According to r²SCAN, TbZrVO6 (space group P2/c) (remark: 4f levels left out) has a theoretical VBM–CBM gap of 3.0 eV.
At the DD-r2SCANH with spin-orbit coupling level, NbVO5 (space group P42/m) shows a theoretical VBM–CBM gap of 3.7 eV.
According to r2SCAN+rVV10, CuSc2Te2F4 (space group Pmm2) has a theoretical VBM–CBM gap of 0.0 eV.
In the lab, TiO2 (TiO2(B)) shows a band gap of 3.0 eV (n-type). According to DD-r2SCANH, TiO2 (space group Pn-3m) has a theoretical VBM–CBM gap of 4.9 eV.
In experiments on WO3 (P-1), the band gap is 2.6 eV (δ (triclinic), before transition to ε phase near -40 C). At the HSE level, triclinic tungsten trioxide (space group P-1) shows a theoretical VBM–CBM gap of 3.0 eV.
According to HSE, dolomite-type BaSn(BO3)2 has a theoretical VBM–CBM gap of 5.7 eV.
According to HSE, CaCd7Al4As4S8 (space group R3m) has a theoretical VBM–CBM gap of 1.7 eV.
According to HSE, Fe16Al6GeO32 (space group P1) has a theoretical VBM–CBM gap of 1.1 eV.
According to GW (G0W0 from r2SCAN), Ba4Sb2O9 (space group C2/c) (start: r²SCAN) has a theoretical VBM–CBM gap of 3.3 eV.
At the r2SCAN+U level, FeTiB2O6 (space group Immm) shows a theoretical VBM–CBM gap of 2.7 eV.
Measurements on CaI2 (P-3m1) find a band gap of 6.0 eV. At the HSE level, CaI2 (space group Pbcn) shows a theoretical VBM–CBM gap of 4.7 eV.
According to GGA-PBEsol, In7Si (space group P21/m) has a theoretical VBM–CBM gap of 0.0 eV.
According to r²SCAN, SrCuZnF7 (space group C2/c) has a theoretical VBM–CBM gap of 0.7 eV.
According to HSE, RbBi3S5 (space group Pnma) has a theoretical VBM–CBM gap of 2.0 eV.
At the r2SCAN+U+rVV10 level, Co2B6O9ClF2(NO3) (space group P3) shows a theoretical VBM–CBM gap of 2.5 eV.
According to HSE, Li5CuO3 (space group Cccm) has a theoretical VBM–CBM gap of 3.3 eV.
At the r²SCAN level, Ag2CdGeO4 (space group P2/c) shows a theoretical VBM–CBM gap of 0.6 eV.
At the r²SCAN level, AlTiTaN4 (space group Pnma) shows a theoretical VBM–CBM gap of 1.5 eV.
At the HSE level, CsBi5Fe6O17 (space group C2) shows a theoretical VBM–CBM gap of 3.0 eV.
According to HSE, Sr2LaCoO5 (space group Pmma) has a theoretical VBM–CBM gap of 2.6 eV.
According to r²SCAN, La2Ge2VN5 (space group P21) has a theoretical VBM–CBM gap of 1.4 eV.
According to HSE, Fr2SbH (space group Pnma) has a theoretical VBM–CBM gap of 1.2 eV.
At the HSE level, Ca4HfSi4O14·5H2O (space group P1) shows a theoretical VBM–CBM gap of 5.7 eV.
At the r²SCAN level, BaSrZrO4 (space group P-31m) shows a theoretical VBM–CBM gap of 3.6 eV.
According to r²SCAN, Ta3V (space group Pm) (no spin) has a theoretical VBM–CBM gap of 0.0 eV.
According to r²SCAN, CaSiO2 (space group P21) has a theoretical VBM–CBM gap of 0.3 eV.
According to HSE, KClF6 (space group R-3) has a theoretical VBM–CBM gap of 4.5 eV.
According to r2SCAN+rVV10, MgCr2ZrTe5 (space group Cm) has a theoretical VBM–CBM gap of 0.0 eV.
At the r²SCAN level, RhTaO4 (space group I41md) shows a theoretical VBM–CBM gap of 1.3 eV.
According to r2SCAN+rVV10, HfAs (space group Fm-3m) (no spin) has a theoretical VBM–CBM gap of 0.0 eV.
According to r2SCAN+rVV10, In2TeSe5 (space group P-3m1) has a theoretical VBM–CBM gap of 0.0 eV.
At the HSE level, BaMnRuH6 (space group Cc) shows a theoretical VBM–CBM gap of 2.5 eV.